Calculated properties

When a two-dimensional (2D) nanosheet of vulcanite (copper monotelluride) (thickness 1 layer) is calculated with revPBE+D3(BJ), the work function φ is 4.30 eV.